| formula | symmetry | case | measured | functional | compression modulus [GPa] |
|---|---|---|---|---|---|
| MoRh2Ta | P4/mmm, tetragonal | superlattice with a 1 + 1 repeat | - | SevenNet-l3i5 (machine-learned potential) | 276 |
| AuBiCeSb | Pmm2, orthorhombic | - | - | MACE-MPA-0 (machine-learned potential) | 60 |
| Cu4La2NiPt | Pm, monoclinic | superlattice with a 1 + 1 repeat | - | PET-OMat-S (machine-learned potential) | 82 |
| Ag2HgPd4Zn | Pmma, orthorhombic | superlattice with a 2 + 2 repeat | - | MACE-MPA-0 (machine-learned potential) | 116 |
| AlCdGaTi | Pmm2, orthorhombic | superlattice with a 2 + 2 repeat | - | r2SCAN | 105 |
| AgCu2Pt | P2/m, monoclinic | superlattice with a 1 + 1 repeat | - | PET-OMat-S (machine-learned potential) | 149 |
| Ag2HfSn4Zr | P4mm, tetragonal | - | - | PET-OMat-S (machine-learned potential) | 85 |
| TaNb2SiGe | Pmc21 | 4 + 4 superlattice | - | PET-MAD-S 1.6 (machine-learned potential) | 171 |
| CoInSn | P4/nbm, tetragonal | superlattice with a 2 + 2 repeat | - | MACE-MPA-0 (machine-learned potential) | 86 |
| Ba4PdPtSr6 | Pmmm, orthorhombic | superlattice with a 1 + 1 repeat | - | MACE-MPA-0 (machine-learned potential) | 15 |
| AlAuCuSc4Zn | P3m1, trigonal | superlattice with a 3 + 3 repeat | - | MACE-MPA-0 (machine-learned potential) | 75 |
| FePtNi2 | I-4m2 | - | - | SevenNet-0 (machine-learned potential) | 161 |
| CoAgCu4 | C2/m | 2 + 2 superlattice | - | EAM (force field) | 126 |
| NiSi2 | Fm-3m | - | - | PBEsol | 159 |
| SeSn6Te | Pmmm, orthorhombic | superlattice with a 1 + 1 repeat | - | SevenNet-0 (machine-learned potential) | 39 |
| BeCu2S2Se2Si | Pm, monoclinic | superlattice with a 2 + 2 repeat | - | PET-MAD-S 1.6 (machine-learned potential) | 75 |
| HfNbPt2Si2 | Pmn2_1, orthorhombic | - | - | PET-MAD-S 1.6 (machine-learned potential) | 197 |
| BiInTe2 | R-3m, rhombohedral | - | - | r2SCAN | 33 |
| AlGaPd2 | P4/mmm, tetragonal | superlattice with a 1 + 1 repeat | - | PBEsol | 164 |
| N4OsRu | P2/m, monoclinic | superlattice with a 1 + 1 repeat | - | PET-OMat-S (machine-learned potential) | 311 |
| beta-HgS | F-43m, cubic | - | HgS (phase not stated): bulk modulus = 68.6 GPa | CHGNet 0.3.0 (machine-learned potential) | 59 |
| NiRhY2 | Pmma, orthorhombic | superlattice with a 1 + 1 repeat | - | SevenNet-0 (machine-learned potential) | 89 |
| PdPt2NiSi2 | P3m1 | - | - | MACE-MPA-0 (machine-learned potential) | 163 |
| Ba2H2O2BrCl | P3m1 | 1 + 1 superlattice | - | PBEsol | 32 |
| Fe3Pd2Pt2Ni | I4mm | 1 + 1 superlattice | - | EAM (force field) | 184 |
| Cl4Li2Mn | Cmmm, orthorhombic | - | - | SevenNet-l3i5 (machine-learned potential) | 23 |
| S2Se2SrY2 | P2/m, monoclinic | superlattice with a 1 + 1 repeat | - | PET-MAD-S 1.6+D3(BJ) (machine-learned potential) | 45 |
| BaMgPH | P3m1 | - | - | PBEsol | 43 |
| Au6NbTaZn4 | P4/mmm, tetragonal | superlattice with a 1 + 1 repeat | - | MACE-MPA-0 (machine-learned potential) | 133 |
| Nb6STe | P-3, trigonal | superlattice with a 3 + 3 repeat | - | PET-OMAD-S (machine-learned potential) | 167 |
| InSn | P4/mmm, tetragonal | superlattice with a 3 + 3 repeat | - | PBEsol | 48 |
| Au2Cu3Zn3 | Pmmm, orthorhombic | superlattice with a 1 + 1 repeat | - | PET-OMat-S (machine-learned potential) | 119 |